DFT results

formula; method; remark; refractive index n at λ = 633 nm
In₀.₆₈Sn₀.₃₂O₁.₆₆ glass; r2SCAN with HSE06's shift; a learned potential made the glass; 2.131